Computed values

When orthorhombic Fe1 Ge1 O1 S1 (Pca21) is calculated with r²SCAN, the 3d-projected electron count per Fe site in the occupied bands is 6.3, the occupied Fe 3d band centre relative to the VBM is -3.14 eV, the 4s-projected electron count per Ge site in the occupied bands is 1.6, the occupied Ge 4s band centre relative to the VBM is -6.29 eV, the 4p-projected electron count per Ge site in the occupied bands is 1.4 and the occupied Ge 4p band centre relative to the VBM is -4.19 eV. When triclinic F9 O3 V4 (P1) is calculated with r2SCAN+U shifted to the HSE06 gap, the calculated absorption threshold measured from the band-gap energy is 0.22 eV, the energy at which direct absorption first reaches 10 per micrometre is 2.85 eV, the α_dir(589 nm) is 0.00 per μm and the photovoltaic efficiency limit of a 0.5 μm film from direct optical transitions is 10.0 %. We ran r2SCAN shifted to the HSE06 gap on NpCm2N4 (Pbam) and found that its long-wavelength limit of the optical refractive index n_∞ is 3.02, its ε_∞ is 9.12, its refractive index at 589 nm is 3.47, its long-wavelength birefringence is 0.054, its optical birefringence at 589 nm is 0.066 and its energy at which direct absorption first reaches 1 per micrometre is 2.06 eV. We ran r²SCAN on trigonal Mg2 Rh3 Y1 (P-3m1) and found that its second-order elastic constant C11 is 195 GPa, its second-order elastic constant C12 is 85.1 GPa, its second-order elastic constant C13 is 83.0 GPa, its second-order elastic constant C33 is 195 GPa, its second-order elastic constant C44 is 51.3 GPa and its second-order elastic constant C14 is 5.4 GPa.